Formula, Symmetry, Theory, Result
ThTe2Br2, "C2/m, #12", r2SCAN+rVV10, field gradient Vzz (Th) 5.50 ×10²¹ V/m²; field gradient's asymmetry (Th) 0.89; quadrupole coupling size (Th) 414 MHz; highest NQR line (Th) 111 MHz; field gradient Vzz (Br) -9.73 ×10²¹ V/m²; field gradient's asymmetry (Br) 0.94
K2CuCr2O8·2H2O, "P-1, #2", r2SCAN+U, energy of formation -1.56 eV/atom